Calculations on NaFeO2 in C2/m with PBEsol yield a lattice parameter a of 5.337 angstrom, a b of 2.945 angstrom, a c of 5.588 angstrom, a density ρ of 4.433 g/cm3, a mean nearest-neighbor separation of 2.086 angstrom and a lattice angle β of the conventional cell of 109.0 deg. In experiments on NaFeO2 (phase not stated), the density is 4.05 g/cm³.